Formula  Case  Method  Remark  Result
pristine am-HfO2 surface  C atom (in C2H3O2; bonded to 2 O and C) of reacted acetic acid (split into C2H3O2 (on Hf) and H (on O)), at a coverage of 0.84/nm²  r2SCAN ΔSCF on r2SCAN+rVV10 geometries  its lab check passed, but had no case like this; one small patch, and a learned potential made the glass; other products may be lower; less sure, as electrons probably drifted into a level that the hole pulls down  C 1s BE (vs. E_vac of the adsorbate-free surface, one-point calibration to experiment) 293.93 eV
α-cristobalite SiO2(101) surface with 4.9 single silanol groups per nm²  C atom (in a molecule with no bond to the surface; bonded to 3 H and O; one of 2 alike) of intact adsorbed SiMe2(OMe)2, at a coverage of 0.61/nm²  HSE06 ΔSCF on r2SCAN+rVV10 geometries  its lab check passed, but had no case like this  C 1s BE (vs. E_vac of the adsorbate-free surface, one-point calibration to experiment) 292.12 eV
(001)-oriented anatase TiO2 after surface hydroxylation (4.7 × 10¹⁴ terminal OH groups/cm²)  C atom (in C4H10AlO; bonded to 3 H and C; one of 2 alike) of the adsorbed product of the step O-H* + AlMe2(OiPr) → O-AlMe(OiPr)* + CH4, at a coverage of 0.78/nm²  PBEsol ΔSCF on r2SCAN+rVV10 geometries  its lab check passed, but had no case like this; the real surface's full reconstruction is left out; the product may have lower forms  C 1s BE (vs. E_vac of the adsorbate-free surface, one-point calibration to experiment) 289.93 eV
bare θ-TaN(0001), ending in Ta  C atom (in C4H12NSi; bonded to 3 H and N; C-N 1.47 Å) of reacted SiMe2(NMe2)2 (split into C4H12NSi (on Ta) and C2H6N (on Ta)), at a coverage of 1.12/nm²  RPBE ΔSCF on r2SCAN+rVV10 geometries  its lab check passed, but had no case like this; the surface is metastable, as it has a lower form; other products may be lower  C 1s core-level binding energy relative to E_F (calibrated against one experimental peak) 285.55 eV
bare monoclinic ZrO2(-111)  C atom (bonded to 2 C and 2 Co) of intact adsorbed dicobalt hexacarbonyl tert-butylacetylene, coverage 0.75 per nm²  HSE06 ΔSCF on r2SCAN+rVV10 geometries  its lab check passed, but had no case like this; at best metastable, as a reacted form is lower; less sure, as electrons probably drifted into a level that the hole pulls down  C 1s BE (vs. E_vac of the adsorbate-free surface, one-point calibration to experiment) 289.00 eV
amorphous Si2N2O terminated with 1.7 NH2, 3.4 OH and 3.4 NH per nm²  C atom (bonded to O and 2 C, and to N of the surface) of intact adsorbed hexafluoroacetylacetone (enol), at a coverage of 0.85/nm²  r2SCAN ΔSCF on r2SCAN+rVV10 geometries  its lab check passed, but had no case like this; one small patch, and a learned potential made the glass; the surface is metastable, as it has a lower form; at best metastable, as a reacted form is lower  C 1s BE (vs. E_vac of the adsorbate-free surface, one-point calibration to experiment) 293.56 eV
1 ML H(fcc)/Ru(0001)  C atom (bonded to 3 H, and to Ru of the surface) of intact adsorbed CH3, at a coverage of 0.99/nm²  r2SCAN ΔSCF on r2SCAN+rVV10 geometries  at best metastable, as a reacted form is lower  C 1s core-level binding energy relative to E_F (calibrated against one experimental peak) 282.68 eV
adsorbate-free Pt(111)  C atom (in CH3; bonded to 3 H, and to Pt of the surface) of reacted SiMe3(NHSiMe3) (split into C5H16NSi2 (on Pt) and CH3 (on Pt)), at a coverage of 0.94/nm²  PBEsol ΔSCF on r2SCAN+rVV10 geometries  its lab check passed, but had no case like this; other products may be lower  C 1s core-level binding energy relative to E_F (calibrated against one experimental peak) 283.31 eV